Computed values

Task: estimate the HSE06 at r2SCAN's lattice result for a defect pair of Al at a substitutional site and O in an interstitial position in Si (charge -1, C1 but nearly Cs symmetry, local vibrational mode: the 2nd highest of 2).
Answer: harmonic wavenumber (64-site cell, one k-point) 625 cm-1

Q: What does r2SCAN+rVV10 give for the band of the C-H stretch of CH2 bonded to C and N (the lower in wavenumber of 2 such; one mode per cell) at the reacting site after the step O-H* + O-Hf(NEtMe)3* → (O)2Hf(NEtMe)2* + HNEtMe (earlier: Hf(NEtMe)4 binds at O-H and loses NEtMe as HNEtMe) on amorphous SiO$_{2}$ surface with 4.1 OH groups per nm² (1.5 nm² per periodic cell) (remark: such values missed their lab check in r2SCAN+rVV10; one small patch, and a learned potential made the glass; the product may have lower forms)?
A: The harmonic wavenumber is 2954 cm-1, the anharmonic wavenumber (Morse estimate) is 2822 cm-1 and the harmonic wavenumber with D in place of H is 2155 cm-1.